DFT results

LDA run on NbWO4 (space group Cmmm) (remark: doubtful: it includes the strain energy of another functional's geometry) finished: formation energy = -2.59 eV per atom
PBEsol run on Pb4SnSe2Te3 (space group I4mm) finished: formation energy = -0.40 eV per atom
r²SCAN run on Cs3NaTe4 (space group Immm) finished: formation energy = -0.99 eV per atom
r²SCAN run on NaEuAg2Cu2Ge4 (space group C222) finished: formation energy = -0.19 eV per atom
PBEsol run on Ni2CuAl4 (space group C2/m) finished: formation energy = -0.28 eV per atom
vdW-DF-cx run on Mg4Pt3Zn (space group P4/mmm) (remark: doubtful: it includes the strain energy of another functional's geometry) finished: formation energy = -0.67 eV per atom
HSE06 run on TlGaTe2 (space group Ama2) finished: formation energy = -0.38 eV per atom
PBEsol run on YAu (space group Cmcm) finished: formation energy = -0.90 eV per atom